First-principles data

- a-Si$_3$N$_4$ with 4.3 F/nm² and 4.3 NH/nm², butanethiol adsorbed, 1.16 nm² surface unit cell: transition-state theory on optB88-vdW//r2SCAN+rVV10 (remark: not checked against measurements; one patch of a glass that a learned potential made; the slab has a lower form) Arrhenius activation energy of molecular desorption (250 °C) 0.72 eV, log10 of the rate constant of molecular desorption in s⁻¹ (150 °C) 8.1, log10 of the rate constant of molecular desorption in s⁻¹ (250 °C) 9.8, log10 of the rate constant of molecular desorption in s⁻¹ (350 °C) 10.9, log10 of the rate constant of molecular desorption in s⁻¹ (450 °C) 11.7
- Ru (0001), bare, bis(ethylcyclopentadienyl)ruthenium adsorbed on a full inhibitor layer of benzaldehyde (bound by benzaldehyde → C7H5O* + ½ H2; 2.5 per nm²), less one molecule per cell,, 1.57 nm² surface unit cell: transition-state theory on optB88-vdW//r2SCAN+rVV10 (remark: not checked against measurements; with estimated vibrations) Arrhenius activation energy of molecular desorption (250 °C) 1.23 eV, log10 of the rate constant of molecular desorption in s⁻¹ (150 °C) 3.6, log10 of the rate constant of molecular desorption in s⁻¹ (250 °C) 6.4, log10 of the rate constant of molecular desorption in s⁻¹ (350 °C) 8.3
- (101) face of α-cristobalite (SiO$_2$) bearing 4.9 NH$_2$ groups per square nanometer, HfCl4 adsorbed, 1.63 nm² surface unit cell: transition-state theory on optB88-vdW//r2SCAN+rVV10 (remark: not checked against measurements; the slab has a lower form; the surface is metastable, as it has a lower form) Arrhenius activation energy of molecular desorption (250 °C) 1.56 eV, log10 of the rate constant of molecular desorption in s⁻¹ (150 °C) -1.0, log10 of the rate constant of molecular desorption in s⁻¹ (250 °C) 2.6, log10 of the rate constant of molecular desorption in s⁻¹ (350 °C) 5.0, log10 of the rate constant of molecular desorption in s⁻¹ (450 °C) 6.7
- bare Cu(111), pivalic acid adsorbed, 0.88 nm² cell: transition-state theory on r2SCAN+rVV10 Arrhenius activation energy of molecular desorption (250 °C) 0.75 eV, log10 of the prefactor of molecular desorption in s⁻¹ (250 °C) 16.8, log10 of the rate constant of molecular desorption in s⁻¹ (150 °C) 7.9, log10 of the rate constant of molecular desorption in s⁻¹ (250 °C) 9.6, log10 of the rate constant of molecular desorption in s⁻¹ (350 °C) 10.8, log10 of the rate constant of molecular desorption in s⁻¹ (450 °C) 11.6
- clean p(2×2)-reconstructed Si(100) surface with asymmetric dimers, SiH4 adsorbed, 1.18 nm² surface unit cell: transition-state theory on optB88-vdW//r2SCAN+rVV10 (remark: not checked against measurements) Arrhenius activation energy of molecular desorption (250 °C) 0.33 eV, log10 of the rate constant of molecular desorption in s⁻¹ (150 °C) 10.8, log10 of the rate constant of molecular desorption in s⁻¹ (250 °C) 11.6, log10 of the rate constant of molecular desorption in s⁻¹ (350 °C) 12.1, log10 of the rate constant of molecular desorption in s⁻¹ (450 °C) 12.4
- a-TiO$_2$ with a surface OH coverage of 4.1 per nm², tetrakis(dimethylamido)hafnium adsorbed on a full inhibitor layer of ethanol (bound by EtOH + OH* → C2H5O* + H2O; 4.1 per nm²), less one molecule per cell,, 1.46 nm² surface unit cell: transition-state theory on optB88-vdW//r2SCAN+rVV10 (remark: not checked against measurements; one patch of a glass that a learned potential made; with estimated vibrations) Arrhenius activation energy of molecular desorption (250 °C) 1.78 eV, log10 of the rate constant of molecular desorption in s⁻¹ (150 °C) 1.7, log10 of the rate constant of molecular desorption in s⁻¹ (250 °C) 5.8, log10 of the rate constant of molecular desorption in s⁻¹ (350 °C) 8.5
- bare W(110), Mo(CO)6 adsorbed on a full inhibitor layer of hexafluoroacetylacetone (enol) (bound by Hhfac → C5HO2F6* + ½ H2; 2.0 per nm²), less one molecule per cell,, 1.48 nm² cell: transition-state theory on rev-vdW-DF2//r2SCAN+rVV10 (remark: not checked against measurements; with estimated vibrations) Arrhenius activation energy of molecular desorption (250 °C) 3.54 eV, log10 of the rate constant of molecular desorption in s⁻¹ (150 °C) -22.6, log10 of the rate constant of molecular desorption in s⁻¹ (250 °C) -14.5, log10 of the rate constant of molecular desorption in s⁻¹ (350 °C) -9.1
- TiN(100) (clean surface), RuO4 adsorbed on a full inhibitor layer of pivalic acid (bound by tBuCOOH → C5H9O2* + ½ H2; 3.9 per nm²), 1.78 nm² surface unit cell: transition-state theory on optB88-vdW//r2SCAN+rVV10 (remark: not checked against measurements; each molecule is taken to wait as the bound ion; its electronic state is in doubt; the adsorbed precursor is ionized, so this holds only at about one per cell; the reference layer relaxed to a lower form; with estimated vibrations) Arrhenius activation energy of molecular desorption (250 °C) 0.94 eV, log10 of the rate constant of molecular desorption in s⁻¹ (150 °C) 4.2, log10 of the rate constant of molecular desorption in s⁻¹ (250 °C) 6.3, log10 of the rate constant of molecular desorption in s⁻¹ (350 °C) 7.8